DFT results

Task: estimate the r2SCAN with semicore states result for an O atom (bonded to 1 In and 2 Ga at 1.87 to 2.11 Å) in a-InGaZnO4 at a low density of 5.53 g/cm³ (defect-free, quenched sample 7) (remark: such values missed their lab check; a learned potential made the glass).
Answer: oxygen-17 quadrupolar coupling C_Q 5.99 MHz